Calculated properties

- CdMgS2 (space group #115), neutral Va_S defect, relative to the pure elements, supercell of 32 atoms: MACE-MPA-0 (machine-learned potential) E_f 3.24 eV
- Nb2SbTi (space group #131), neutral Ti_Nb defect, relative to the pure elements, supercell of 32 atoms: r2SCAN meta-GGA E_f -0.13 eV
- GeMg3N8Si4 (space group #5), neutral Va_Si defect (site 1 of 3), relative to the pure elements, supercell of 32 atoms: r2SCAN+rVV10 (remark: doubtful: it includes the strain energy of another functional's geometry) E_f 4.89 eV
- Al3C4Nb8Ru (space group #44), neutral Va_C defect (site 2 of 2), relative to the pure elements, supercell of 32 atoms: HSE06 hybrid DFT (remark: doubtful: it includes the strain energy of another functional's geometry) E_f 2.95 eV
- InN3Sc4 (space group #194), neutral Va_N defect (site 2 of 2), relative to the pure elements, supercell of 48 atoms: DFT (PBEsol) E_f 4.60 eV
- P4Sr (space group #14), neutral P_i defect, supercell of 30 atoms, under phosphorus-rich conditions: HSE06 hybrid DFT (remark: doubtful: it includes the strain energy of another functional's geometry) E_f 1.27 eV
- Ca3Pd2 (space group #148), neutral Pd_Ca defect (10-fold site), supercell of 30 atoms, under calcium-rich conditions: r2SCAN meta-GGA E_f 2.41 eV
- In4Ir3Rh (space group #139), neutral Va_Ir defect (8-fold site), relative to the pure elements, supercell of 32 atoms: HSE06 hybrid DFT (remark: doubtful: it includes the strain energy of another functional's geometry) E_f 0.17 eV
- Sc2SeTe (space group #187), neutral Va_Sc defect, relative to the pure elements, supercell of 36 atoms: PET-OMAD-S (machine-learned potential) E_f 1.13 eV
- Hf2TiS5Se, neutral Se-on-S antisite (site 2 of 5) in a sheet, 27-atom cell, from the pure elements: PET-OMat-S (machine-learned potential) E_f 0.35 eV
- Au3Cu5Sn8 (space group #156), neutral Va_Cu defect (site 4 of 5), relative to the pure elements, supercell of 48 atoms: HSE06 hybrid DFT (remark: doubtful: it includes the strain energy of another functional's geometry) E_f 0.44 eV
- Cu2LaO4S2Sb2 (space group #139), neutral Va_Sb defect, relative to the pure elements, supercell of 44 atoms: rVV10 E_f 2.72 eV
- Hf3TiS2Se6 (space group P3m1), neutral S interstitial, 48-atom cell, from the pure elements: rVV10 E_f 2.30 eV
- FeMoV6 (space group #200), neutral Va_Fe defect, relative to the pure elements, supercell of 32 atoms: r2SCAN meta-GGA E_f 3.24 eV
- Ba3Mn2WO9 (space group P-3m1), neutral Li interstitial, 30-atom cell, from the pure elements: HSE06 hybrid DFT (remark: doubtful: it includes the strain energy of another functional's geometry) E_f -0.23 eV
- TiTaCu (space group P4/nmm), neutral Ti vacancy, 24-atom cell, from the pure elements: HSE06 hybrid DFT (remark: doubtful: it includes the strain energy of another functional's geometry) E_f 3.03 eV
- Ge2MgSrZn2 (space group #164), neutral Ge_i defect, relative to the pure elements, supercell of 24 atoms: DFT (PBEsol) (remark: doubtful) E_f 1.87 eV
- Ga4Mg3Zn (space group #2), neutral O_i defect, relative to the pure elements, supercell of 32 atoms: DFT (PBEsol) E_f -3.73 eV
- NbN (space group P-62m), neutral N interstitial, 36-atom cell, N-rich: r2SCAN meta-GGA E_f 0.96 eV
- Cd3Mg2S3Te2 (space group #8), neutral Va_S defect (site 1 of 3), relative to the pure elements, supercell of 30 atoms: DFT-LDA (remark: doubtful: it includes the strain energy of another functional's geometry) E_f 4.52 eV
- C2Hf2NZr (space group #164), neutral N_C defect, relative to the pure elements, supercell of 24 atoms: r2SCAN meta-GGA E_f -1.72 eV
- VSnS3Te (space group P3m1), neutral S interstitial, 24-atom cell, from the pure elements: MACE-MPA-0 (machine-learned potential) (remark: doubtful: it includes the strain energy of another functional's geometry) E_f 2.02 eV
- Pb6SSe4Te (space group #1), neutral Li_i defect, relative to the pure elements, supercell of 36 atoms: MACE-MPA-0 (machine-learned potential) E_f -0.86 eV
- Mg2Zn3S4Se (space group Imm2), neutral S vacancy (site 4 of 4), 30-atom cell, from the pure elements: DFT (PBEsol) E_f 3.71 eV